Simulation summary

According to HSE06 hybrid DFT, NaAg7MnGa7O8S8 (P1) has a theoretical band gap of 1.00 eV.
At the r²SCAN+rVV10 level, InAlP2 (Pna21) shows a magnetic moment of 0.00 μB per atom.